Calculated properties

isolated slab with 8 metal-atom layers built from bulk P21/c Hf0.5Zr0.5O2 in the (110) orientation, Hf and Zr in alternate planes, with 3 NH3 taken up on each face per 38 Å² cell by r2SCAN+rVV10 (remark: not checked against measurements; some molecules are loosely bound and turn easily; sensitive to the arrangement of H) => mean Bader charge q_B of oxygen with 3 cation neighbours at the face where the vacuum level is higher -1.32 e, average cation–OH bond length for OH coordinated to 1 cation on the higher-vacuum-level face 2.06 angstrom, mean net charge per OH from Bader analysis (bound to 1 cation, higher-vacuum-level face) -0.72 e